Calculated properties

## low-density amorphous InGaZnO4 (4.75 g/cm³), O atom (bonded to 2 In, 1 Ga and 1 Zn at 1.88 to 2.25 Å), quenched, defect-free, sample ID 7
LAK on r²SCAN geometries results
remark: such values missed their lab check; a learned potential made the glass
¹⁷O quadrupole coupling constant (C_Q): -1.96 MHz

## amorphous mixed oxide of indium, gallium and zinc in the atomic proportions 4:2:3, O atom (bonded to 3 In and 1 Zn; 3.24 Å from the defect) at interstitial H (charge +1; as a hydroxyl; nearest metals Zn at 2.3 Å, In at 2.4 Å, Ga at 2.5 Å, Zn at 2.7 Å and In at 3.0 Å)
r²SCAN results
remark: such values missed their lab check; a learned potential made the glass; includes a lasting rearrangement of the glass
¹⁷O quadrupole coupling constant (C_Q): 2.64 MHz
ηQ: 0.25

## amorphous mixed oxide of indium, gallium and zinc in the atomic proportions 1:2:1, O atom (bonded to 2 In, 1 Ga and 1 Zn at 1.91 to 2.29 Å), quenched, defect-free, sample ID 3
LAK on r²SCAN geometries results
remark: such values missed their lab check; a learned potential made the glass
¹⁷O quadrupole coupling constant (C_Q): -3.89 MHz

## amorphous In-Ga-Zn oxide (In:Ga:Zn = 2:2:1), O atom (bonded to 3 Ga at 1.79 to 2.08 Å), defect-free, quenched sample 4
r²SCAN with semicore states results
remark: such values missed their lab check; a learned potential made the glass
¹⁷O quadrupole coupling constant (C_Q): 4.39 MHz

## indium gallium oxide (amorphous, 1 In per 5 Ga), O atom (bonded to 3 Ga; 2.65 Å from the defect) at an O vacancy (charge 0; the missing O was bonded to 3 Ga; nearest metals Ga at 1.5 Å, Ga at 1.8 Å, Ga at 2.1 Å, Ga at 3.2 Å and Ga at 3.5 Å)
LAK on r²SCAN geometries results
remark: such values missed their lab check; a learned potential made the glass
¹⁷O quadrupole coupling constant (C_Q): 6.37 MHz

## indium zinc oxide (amorphous, 2 In per 1 Zn), O atom (bonded to 4 In; 2.60 Å from the defect) at an O vacancy holding one H (charge +1; as H on metal; the missing O was bonded to 3 In and 1 Zn; nearest metals Zn at 2.2 Å, In at 2.2 Å, In at 2.3 Å, In at 2.3 Å and Zn at 3.4 Å)
LAK on r²SCAN geometries results
remark: such values missed their lab check; a learned potential made the glass
¹⁷O quadrupole coupling constant (C_Q): 3.29 MHz

## amorphous In-Zn oxide (In:Zn = 1:1), O atom (bonded to 3 In and 1 Zn; 3.83 Å from the defect) (the higher in coupling of 2 such) at an O vacancy (charge +2; the missing O was bonded to 4 In; nearest metals In at 1.8 Å, In at 2.3 Å, In at 2.7 Å, In at 2.7 Å and In at 3.4 Å)
LAK on r²SCAN geometries results
remark: such values missed their lab check; a learned potential made the glass; the structure isn't a minimum in HSE06; includes a lasting rearrangement of the glass; the sign means little, as η is near 1
¹⁷O quadrupole coupling constant (C_Q): -1.95 MHz

## amorphous mixed oxide of indium, gallium and zinc in the atomic proportions 1:1:4, O atom (bonded to 1 Ga and 3 Zn; 3.10 Å from the defect) at an O vacancy holding one H (charge -1; as H on metal; the missing O was bonded to 1 Ga and 3 Zn; nearest metals Ga at 1.7 Å, Zn at 2.0 Å, Zn at 2.5 Å, Zn at 2.6 Å and Zn at 3.3 Å)
LAK on r²SCAN geometries results
remark: such values missed their lab check; a learned potential made the glass; it may ionize in a larger cell; metals trap two of the electrons, and in HSE06 such forms are almost never as stable as charge +1; includes a lasting rearrangement of the glass
¹⁷O quadrupole coupling constant (C_Q): -2.20 MHz

## amorphous In-Ga-Zn oxide (In:Ga:Zn = 1:3:2), O atom (bonded to 2 Ga and 1 Zn; 3.30 Å from the defect) at an O vacancy holding two H (charge +2; as one H on metal and a hydroxyl; the missing O was bonded to 1 Ga and 3 Zn; nearest metals Ga at 1.7 Å, Zn at 2.1 Å, Zn at 2.2 Å, Zn at 2.7 Å and Ga at 3.0 Å)
HSE06 on r²SCAN geometries results
remark: such values missed their lab check; a learned potential made the glass; includes a lasting rearrangement of the glass
¹⁷O quadrupole coupling constant (C_Q): 5.28 MHz

## amorphous In-Ga-Zn oxide (In:Ga:Zn = 1:1:2), O atom (bonded to 2 Ga and 1 Zn; 2.66 Å from the defect) at an O vacancy (charge +2; the missing O was bonded to 2 In and 1 Ga; nearest metals In at 2.2 Å, Ga at 2.5 Å, In at 2.5 Å, Zn at 3.4 Å and In at 3.9 Å)
HSE06 on r²SCAN geometries results
remark: such values missed their lab check; a learned potential made the glass; includes a lasting rearrangement of the glass
¹⁷O quadrupole coupling constant (C_Q): 5.10 MHz

## amorphous mixed oxide of indium, gallium and zinc in the atomic proportions 1:3:6, O atom (bonded to 1 In and 3 Zn; to 2 In and 2 Zn without the defect; 3.64 Å from the defect) at interstitial H (charge -1; as a hydroxyl; nearest metals Zn at 2.4 Å, Zn at 2.5 Å, Zn at 2.6 Å, Ga at 2.6 Å and Zn at 3.0 Å)
LAK on r²SCAN geometries results
remark: such values missed their lab check; a learned potential made the glass; metals trap two of the electrons, and in HSE06 such forms are almost never as stable as charge +1; includes a lasting rearrangement of the glass
¹⁷O quadrupole coupling constant (C_Q): 2.40 MHz

## amorphous mixed oxide of indium, gallium and zinc in the atomic proportions 4:1:1, O atom (bonded to 3 In and 1 Ga; 3.23 Å from the defect) at an O vacancy holding one H (charge +1; as H on metal; the missing O was bonded to 3 In and 1 Zn; nearest metals In at 2.0 Å, In at 2.2 Å, Zn at 2.3 Å, In at 2.4 Å and Zn at 3.2 Å)
r²SCAN results
remark: such values missed their lab check; a learned potential made the glass
¹⁷O quadrupole coupling constant (C_Q): 2.07 MHz
ηQ: 0.45